CuPb3Zr5 (space group P63/mcm) / r2SCAN / wavelength (dip in reflectance): 690 nm / reflectance (dip in reflectance): 45 %